Crystal, Symmetry, System, Functional, Remark, Result
BaSrZnCd₃Al₂Si₂, P1, -, HISS+SOC, -, electronic density of states near the Fermi level (within about 0.4 eV) 0.219 states/eV per atom; excess enthalpy over a mechanical mixture of C2 Sr₂ZnCd₃Al₂Si₂ and C2 Ba₂ZnCd₃Al₂Si₂ 3.750 meV per atom
KRb₃In₄Pb₂Sn₂, I4mm, -, r2SCAN+rVV10, doubtful, electronic density of states near the Fermi level (within about 0.4 eV) 0.221 states/eV per atom
Ir6Cd3Al2Ga, Cmmm, -, DFT-PBEsol, -, electronic density of states near the Fermi level (within about 0.4 eV) 0.459 states/eV per atom; Voigt–Reuss–Hill shear modulus 83.07 GPa; isotropic Young's modulus in the Voigt–Reuss–Hill (VRH) scheme 220.1 GPa; max. Γ phonon freq. (computed cell) 350.4 cm^-1; excess enthalpy over a mechanical mixture of P4/mmm Ir₂CdAl and P4/mmm Ir₂CdGa 0.490 meV per atom; Poisson's ratio (Voigt–Reuss–Hill average) 0.325
Co₂Ni₂Ga₃Hg, Fmmm, -, DFT-PBEsol, -, electronic density of states near the Fermi level (within about 0.4 eV) 0.618 states/eV per atom; spin polarization near the Fermi level -9.73 %; Voigt–Reuss–Hill shear modulus 46.46 GPa; isotropic Young's modulus in the Voigt–Reuss–Hill (VRH) scheme 127.9 GPa; max. Γ phonon freq. (computed cell) 282.0 cm^-1; highest spin moment of any atom 0.672 Bohr magnetons
Si₆GeCSn₄, C2, -, r2SCAN+rVV10, -, electronic density of states near the Fermi level (within about 0.4 eV) 0.105 states/eV per atom
NbPt4, I4/m, -, DFT-PBEsol, -, electronic density of states near the Fermi level (within about 0.4 eV) 0.994 states/eV per atom; max. Γ phonon freq. (computed cell) 203.6 cm^-1
ZrTaSi₂O₇, C2, -, DFT-HSE06, "doubtful: a missing or small moment may come from starting with too little spin, or none", electronic density of states near the Fermi level (within about 0.4 eV) 0.243 states/eV per atom
FeMn₄, I4/m, at p = 12 GPa, DFT-PBEsol, -, electronic density of states near the Fermi level (within about 0.4 eV) 1.267 states/eV per atom; max. Γ phonon freq. (computed cell) 299.3 cm^-1; highest spin moment of any atom 0.948 Bohr magnetons
MnP-type IrSi, -, -, MS-B86bl, -, electronic density of states near the Fermi level (within about 0.4 eV) 0.396 states/eV per atom
Mn₄Co₄BiSb₃, P4̄3m, -, PBEsol+SOC, -, electronic density of states near the Fermi level (within about 0.4 eV) 0.683 states/eV per atom; highest spin moment of any atom 3.180 Bohr magnetons; largest orbital moment magnitude on any atom 0.040 Bohr magnetons
In4Sb3N, P-43m, -, TASK, -, electronic density of states near the Fermi level (within about 0.4 eV) 0.300 states/eV per atom
Eu2PdPtGe6, Amm2, -, DFT-PBEsol, -, electronic density of states near the Fermi level (within about 0.4 eV) 1.203 states/eV per atom; spin polarization near the Fermi level 73.94 %; highest spin moment of any atom 6.759 Bohr magnetons
Zr₂TiAg₃Zn₃In₃, Cmm2, -, DFT-r2SCAN, -, electronic density of states near the Fermi level (within about 0.4 eV) 0.472 states/eV per atom; Voigt–Reuss–Hill shear modulus 40.42 GPa; isotropic Young's modulus in the Voigt–Reuss–Hill (VRH) scheme 106.8 GPa; max. Γ phonon freq. (computed cell) 222.2 cm^-1; excess enthalpy over a mechanical mixture of P4mm TiAgZnIn and P4mm ZrAgZnIn 2.878 meV per atom; Poisson's ratio (Voigt–Reuss–Hill average) 0.322
Mg4ZnCd3In4, P-43m, -, vdW-DF-cx, -, electronic density of states near the Fermi level (within about 0.4 eV) 0.362 states/eV per atom
PdAu3, Fmmm, -, AM05, -, electronic density of states near the Fermi level (within about 0.4 eV) 0.336 states/eV per atom
FeSi₄, Fmmm, -, v2-sregTM, -, electronic density of states near the Fermi level (within about 0.4 eV) 0.348 states/eV per atom